DFT results

B2NP (space group R3m), (11-20) surface, 8.7 Å film; PET-OMAD-S (machine-learned potential); surface formation energy: 0.71 J/m2
(0001) layered hexagonal aluminum nitride surface (space group P63/mmc), 6.3 Å thick layer; LDA (remark: doubtful: it includes the strain energy of another functional's geometry); surface formation energy: 1.18 J/m2
(1 0 0) orthorhombic osmium diboride surface (space group Pmmn), 7.2 Å thick layer; PBE (remark: doubtful: it includes the strain energy of another functional's geometry); surface formation energy: 2.58 J/m2
Li9Bi2Sb (space group Immm), (001) surface, 14.0 Å film; PET-MAD-S 1.6 (machine-learned potential); surface formation energy: 0.59 J/m2